pseudomorphic Mo on TiN(111) with 1 ML O in place of the next N layer | DFT (PBEsol) (remark: the same calculation in r2SCAN+rVV10 missed its lab check on wetting; an idealized termination) | energy cost per film atom of growing monolayer 1 from strain-free bulk metal (negative when wetting is favoured) 2.33 eV | film growth energy per atom for monolayer 2, referenced to the relaxed bulk metal -0.23 eV | film growth energy per atom for monolayer 3, referenced to the relaxed bulk metal 0.72 eV | Δγ for the first monolayer, bulk-metal reference 4.83 J m⁻² | E_b(1 ML) = (E_slab + N E_atom − E_ML/slab)/N 4.79 eV
pseudomorphic Ti overlayer on Ta(110) | DFT (PBEsol) (remark: the same calculation in r2SCAN+rVV10 missed its lab check on wetting) | energy cost per film atom of growing monolayer 1 from strain-free bulk metal (negative when wetting is favoured) -0.22 eV | film growth energy per atom for monolayer 2, referenced to the relaxed bulk metal 0.02 eV | film growth energy per atom for monolayer 3, referenced to the relaxed bulk metal 0.06 eV | Δγ for the first monolayer, bulk-metal reference -0.47 J m⁻² | E_b(1 ML) = (E_slab + N E_atom − E_ML/slab)/N 6.05 eV
pseudomorphic Nb overlayer on Pt(100) | r2SCAN+rVV10 (remark: this method missed its lab check on wetting) | energy cost per film atom of growing monolayer 1 from strain-free bulk metal (negative when wetting is favoured) -0.48 eV | Δγ for the first monolayer, bulk-metal reference -0.99 J m⁻² | E_b(1 ML) = (E_slab + N E_atom − E_ML/slab)/N 7.24 eV
pseudomorphic Nb on bare MgO(100) | rev-vdW-DF2 (remark: the same calculation in r2SCAN+rVV10 missed its lab check on wetting) | energy cost per film atom of growing monolayer 1 from strain-free bulk metal (negative when wetting is favoured) 2.08 eV | film growth energy per atom for monolayer 2, referenced to the relaxed bulk metal -0.06 eV | film growth energy per atom for monolayer 3, referenced to the relaxed bulk metal 0.29 eV | Δγ for the first monolayer, bulk-metal reference 3.79 J m⁻²